DFT results

| Compound | Symmetry | Case | Theory | Remark | Result | experiment |
|---|---|---|---|---|---|---|
| SnBiSbTe4 | - | sheet, +1.5% biaxial strain in its plane | WC | - | hole mass (harmonic mean over directions) 0.624 m_e; energy relative to the unstrained cell 3.137 meV/atom; mean in-plane stress, positive in tension 1.446 N/m | - |
| ordered Mg0.2Zn0.8Se0.6Te0.4 | R3m, rhombohedral | fixed MgCd4Se3Te2 cell | PBEsol | doubtful: the gap is so narrow that the bands may be inverted | hole mass (harmonic mean over directions) 0.176 m_e | - |
| cubic PbHfO3 | - | - | RPBE | doubtful | hole mass (harmonic mean over directions) 0.490 m_e | - |
| ordered Cd0.5Zn0.5S0.5Se0.5 | P3m1, trigonal | -2% equibiaxial strain in (0001) | PBE | - | hole mass (harmonic mean over directions) 0.324 m_e | - |
| Cs2LiBiBr6 | Fm-3m, cubic | under uniaxial strain of +1% in the [111] direction, other dimensions fixed | PBEsol | - | hole mass (harmonic mean over directions) 1.464 m_e; energy relative to the unstrained cell 0.281 meV/atom; uniaxial stress, positive in tension 0.309 GPa | - |
| Cu2AlGaO4 | P-3m1 | - | PW91 | doubtful | hole mass (harmonic mean over directions) 3.776 m_e | - |
| Ba2PbO4 | Pbam, orthorhombic | - | r2SCAN+D3(BJ) | - | hole mass (harmonic mean over directions) 1.792 m_e | - |
| RbMgScN2 | P-4m2, tetragonal | - | LDA | - | hole mass (harmonic mean over directions) 1.526 m_e; shear modulus (Hill average) 19.63 GPa; Young's modulus (Hill average) 52.59 GPa; elastic constant C11 131.9 GPa; elastic constant C12 61.61 GPa | - |
| TlBr | Cmcm, orthorhombic | - | PBE | - | hole mass (harmonic mean over directions) 0.451 m_e | TlBr (cubic, Pm-3m): hole mass 0.7 m_e (polaron) |
| InAlO3 | R32, rhombohedral | - | WC | doubtful | hole mass (harmonic mean over directions) 1.817 m_e | - |
| ordered Zn0.5Cd0.5Se0.75Te0.25 | P3m1, trigonal | - | TASK | - | hole mass (harmonic mean over directions) 0.346 m_e | - |
| HfZr2TiO8 | Cm | - | PBE | - | hole mass (harmonic mean over directions) 3.572 m_e | - |